Calculated properties

## cubic LaAlF₆ in Fm-3m
GW (G₀W₀@HSE06) results
computed band gap: 11.46 eV

## monoclinic TeO₂ in C2, (100) biaxial strain, ε = -1.5%
HISS results
computed band gap: 4.98 eV
observed: unstrained TeO2 (amorphous): optical gap = 3.79 eV (bulk glass)

## tetragonal AuZn in I4₁/amd
MS2 results
computed band gap: 0.00 eV
observed: AuZn (CsCl type, Pm-3m): band gap = 0 eV (a metal, no gap)

## rhombohedral Ge₅SSe₃Te in R3m, under 3 GPa
DFT-r2SCAN results
computed band gap: 0.46 eV

## monoclinic Pt₄Si₃Ge in Pm, uniaxial strain ∥ [001]: -2%
HISS+SOC results
computed band gap: 0.00 eV

## trigonal InGaAs₂ in P3m1
PBEsol0 results
computed band gap: 1.07 eV
observed: Ga0.5In0.5As (alloy, F-43m): band gap = 0.81 eV

## monoclinic TlHI₂ in C2/c
r2SCAN+rVV10 results
computed band gap: 3.40 eV

## monoclinic ScInAl₂N₄ in C2/m, (100) biaxial strain, ε = +1.6%
mTASK results
computed band gap: 2.92 eV

## tetragonal Cd₄SSeTe₂ in P-42m, [001], [100] shear strain component = +6.75%
PBE0 results
computed band gap: 1.73 eV

## orthorhombic In₃AlP₃As in Amm2, (010) biaxial strain, ε = +1.2%
DFT (LDA) results
computed band gap: 0.48 eV

## orthorhombic Au₃Ag₂ in Immm
MVS results
computed band gap: 0.00 eV

## Ga3AlSb4 in P-43m
LMBJ results
computed band gap: 0.98 eV

## tetragonal CoNi₈ in I4/mmm
PBEsol+DMFT results
computed band gap: 0.00 eV

## trigonal Lu₅YO₉ in P3m1, fixed La₅YO₉ cell
DFT-HSE06 results
computed band gap: 4.28 eV

## rutile SnO2 in P42/mnm, -0.8% uniaxial strain along [110]
AM05 results
computed band gap: 0.97 eV
observed: unstrained SnO2 (P42/mnm): band gap = 3.5 eV (approximate)

## cubic NaBaAs in F-43m, fixed NaBaSb cell
DFT-HSE06 results
computed band gap: 1.22 eV